| compound | space group | functional | remark | mixing enthalpy with respect to I4/mmm Mn₂Ge and I4/mmm Ti₂Ge [meV per atom] |
|---|---|---|---|---|
| TiMn₇Ge₄ | #12 | PET-OMat-S (machine-learned potential) | doubtful: the cell and its end members may not have kept one structure | -3.207 |